monoclinic ZrO2 in P21/c, C on O's site next to C on O's site, charge -1, spin 1/2, on the O site with 4 Zr at a mean 2.21 Å and the O site with 3 Zr at a mean 2.09 Å, about C1 symmetry, nucleus: Zr with 5 O at 2.04 to 2.51 Å and 2 C at 2.14 to 2.18 Å, 2.18 Å from the atom with the most spin by HSE06 (remark: not checked against measurements; this charge is never the stable one) -> quadrupole coupling eQVzz/h of ⁹¹Zr -60.8 MHz, field-gradient asymmetry η 0.36